| Formula | Symmetry | Case | Functional | Remark | Result |
|---|---|---|---|---|---|
| tetragonal InAgSe2 | - | (110) face, 8.6 Å film | hybrid DFT (HSE06) | - | EA 4.27 eV |
| Ti2Hf3C2N3 | Imm2 | (010) face, 8.9 Å film | DFT (PBEsol) | - | work function Φ 2.96 eV |
| Mo2WTa3 | P4/mmm | (101) face, 9.1 Å film | vdW-DF | - | density of electronic states g(E) within roughly 0.2 eV on either side of the Fermi level 0.849 states/eV per atom |
| Co2Ag | P-3m1 | (10-11) surface, 6.7 Å film | MACE-MPA-0 (machine-learned potential) | - | surface energy 1.31 J/m2 |
| Ti4N | Cmmm | - | DFT (PBEsol) | - | mean atomic volume 14.2 A^3/atom |
| NaAgGa2S4 | I-4 | neutral Ag-on-Ga antisite (site 1 of 2), 32-atom cell | PBEsol+D3 | - | net spin magnetization integrated over the cell 1.907 μB; maximum local spin moment 0.258 μB |
| IrTa | Pmma | (001) face, 4.8 Å film | hybrid DFT (HSE06) | doubtful: it includes the strain energy of another functional's geometry | surface energy 2.25 J/m2 |
| Al5InGa2Te4Se4 | Pm | - | PET-MAD-S 1.6+D3(BJ) (machine-learned potential) | - | G_H 16.76 GPa; VRH Young's modulus 41.66 GPa; highest Gamma-point phonon wavenumber of the calculated cell 434.6 cm-1; energy of mixing ΔE_mix (reference states: In3GaTe2Se2 and Al3GaTe2Se2, both in space group R3m) 0.683 meV per atom; ν_H 0.242 |
| CuAg4 | C2/m | (001) face, 11.4 Å film | DFT (r2SCAN) | - | calculated electronic band gap 0.00 eV |
| Ga2ZnMgBa | I-4m2 | (100) face, 6.8 Å film | DFT (LDA) | doubtful: it includes the strain energy of another functional's geometry | surface energy 1.05 J/m2 |
| GaAgMg2SeS3 | Cm | - | TASK | - | absorption edge at α = 10 μm⁻¹ 4.133 eV; R at 589 nm 13.04 %; refractive index at a wavelength of 589 nm 2.130; imaginary refractive index (589 nm) 0.000; refractive index at a wavelength of 193 nm 2.434; imaginary refractive index (193 nm) 0.847 |
| Cr2PdTe4 | I4_1/amd | Mn-on-Cr substitution, 1 in 8 | DFT (LDA) | doubtful: it includes the strain energy of another functional's geometry | substitution energy E_sub -0.01 eV |
| Al2CdTe4 | P-42m | neutral He interstitial, 28-atom cell, from the pure elements | DFT (PBEsol) | - | E_form 0.49 eV |
| SnNi3 | Pmmn | (001) face, 9.0 Å film | DFT (PBEsol) | - | surface energy 1.55 J/m2 |
| VMo5 | Cmmm | (100) surface, 4.4 Å film | PET-OMat-S (machine-learned potential) | - | surface energy 2.69 J/m2 |
| VNb2Ta4C7 | R3m | - | DFT (PBEsol) | - | elastic constant C33 566.1 GPa; elastic constant C44 261.7 GPa; ν_H 0.226 |